We ran PBE on a monoclinic ordered Ge₀.₅Si₀.₅O₂(001) slab [P2₁] (14.1 Å thick) (remark: doubtful: it includes the strain energy of another functional's geometry) and found that its surface energy per unit area is 1.49 J m⁻².